DFT (r2SCAN) predicts that Zn2Au2YMg in P-3m1, No. 164 has a lowest optical phonon at the zone centre (negative if imaginary) of 63.15 cm⁻¹.
DFT (PBEsol) predicts that SrZrPt2Zn2 in P-3m1 has a lowest optical phonon at the zone centre (negative if imaginary) of 65.91 cm⁻¹, a resistivity from phonons at 300 K (in the basal plane) of 27.86 μΩ cm, a resistivity from phonons at 300 K (along c) of 112.3 μΩ cm, an electron-phonon coupling constant λ of 0.662 and an electrons' mean free path at 300 K of 3.674 nm.
DFT (PBEsol) predicts that Mo4GeSn3 in P-6m2, No. 187 has a lowest optical phonon at the zone centre (negative if imaginary) of 72.92 cm⁻¹.
DFT (PBEsol) predicts that Cu2MgGeSe4 in I-42m, No. 121 (-1.5% axial strain in the [001] direction) has a lowest optical phonon at the zone centre (negative if imaginary) of 50.20 cm⁻¹.